## BaCuO2 (P63/mmc)
r²SCAN results
hull distance: 179 meV/atom
cohesive energy of the solid: 4.59 eV atom⁻¹
D_calc: 4.41 g/cm^3

## CaLaRh2Al (Imm2, no. 44)
r²SCAN results
magnitude of the La quadrupole coupling constant: 43.5 MHz
highest nuclear quadrupole resonance frequency of lanthanum: 9.32 MHz
V_zz at the Rh nucleus: -12.6 ×10²¹ V/m²
η of the EFG at Rh: 0.55
V_zz at the Al nucleus: 3.92 ×10²¹ V/m²
η of the EFG at Al: 0.39

## Ti2V2Mo5 (P1)
r²SCAN results
mean atoms-in-molecules (AIM) basin volume for Ti: 10.4 Å3
mean atoms-in-molecules (AIM) basin volume for V: 12.2 Å3
mean atoms-in-molecules (AIM) basin volume for Mo: 18.3 Å3

## Cs3PdS2 (R-3c)
r²SCAN+rVV10 results
hull distance: 135 meV/atom
cohesive energy of the solid: 3.12 eV atom⁻¹
D_calc: 4.06 g/cm^3

## K2SrZrSe4 (P2/m, no. 10)
r²SCAN+rVV10 results
E(VB) − E(VB−1): 0.19 eV

## NaB3H8 (Pmn21)
r²SCAN+rVV10 results
pressure coefficient of the band gap dE_g/dP: -37.2 meV/GPa
calculated dE_g/d ln V: 0.69 eV
calculated derivative of the smallest direct gap with respect to ln V: 0.89 eV
bulk modulus (K): 18.4 GPa

## K2Hf3OF12 (R-3m, no. 166)
r²SCAN+SOC results
VB spin splitting: 0.00 meV
valence-band spin-splitting strength α_v: 0.00 eV Å
conduction-band spin splitting: 0.00 meV
conduction-band spin-splitting constant α: 0.00 eV Å

## Ca3Ni2Zn2Sb4 (P-3m1, no. 164)
r²SCAN results
shortest Ni–Sb bond length: 2.50 Å
shortest Zn–Sb bond length: 2.66 Å
shortest Ca–Sb bond length: 3.21 Å

## C20H14O2 (P-1, no. 2)
r²SCAN+rVV10 shifted to the HSE06 gap results
RI (long-wavelength limit): 1.86
electronic contribution to the dielectric constant: 3.45
refractive index at 589 nm: 1.92
double refraction at long wavelengths: 0.427
Δn(589 nm): 0.494
Abbe number: 17

## Na5CuO4 (P4/nmm, no. 129)
r²SCAN results
V_zz at the Cu nucleus: -5.03 ×10²¹ V/m²
η of the EFG at Cu: 0.00
magnitude of the Cu quadrupole coupling constant: 26.8 MHz
highest nuclear quadrupole resonance frequency of copper: 13.4 MHz
V_zz at the O nucleus: 12.3 ×10²¹ V/m²
η of the EFG at O: 0.42

## Ca2Pt7CuP3 (I-4m2, no. 119)
r²SCAN results
V_zz at the Ca nucleus: 0.48 ×10²¹ V/m²
η of the EFG at Ca: 0.28
magnitude of the Ca quadrupole coupling constant: 0.478 MHz
highest nuclear quadrupole resonance frequency of calcium: 0.102 MHz
V_zz at the Cu nucleus: 1.13 ×10²¹ V/m²
η of the EFG at Cu: 0.00

## Mg2TiPt9 (P4/mmm, no. 123)
r²SCAN results
calculated energy gap including spin-orbit interaction: 0.00 eV

## Fe2VCl8 (C2/m, no. 12)
r²SCAN+U+rVV10 results
mean atoms-in-molecules (AIM) basin volume for Fe: 11.2 Å3
mean atoms-in-molecules (AIM) basin volume for V: 10.5 Å3
mean atoms-in-molecules (AIM) basin volume for Cl: 30.0 Å3

## AgHgRhF6 (P-31c, no. 163)
r²SCAN shifted to the HSE06 gap results
calculated energy difference ΔE (absorption onset minus band gap): 0.42 eV
direct absorption onset at α = 10 μm⁻¹: 3.61 eV
α_direct at λ = 589 nm: 0.00 per μm
η_max of an ideal 0.5 μm thick solar cell (direct transitions only): 4.8 %

## Hf2NbZn (P4/mmm, no. 123)
r²SCAN results
per-atom electron population of the occupied Hf(5d) states: 3.2
occupied Hf 5d band centre relative to E_F: -1.56 eV
per-atom electron population of the occupied Nb(4d) states: 4.5
occupied Nb 4d band centre relative to E_F: -1.38 eV
per-atom electron population of the occupied Zn(3d) states: 9.9
occupied Zn 3d band centre relative to E_F: -7.18 eV

## Mg3Ta2O8 (C2/c)
r²SCAN results
electron effective mass along a direction 3° from [100]: 6.7 m_e
electron effective mass along [010]: 8.0 m_e
electron effective mass at 3° from c*: 13 m_e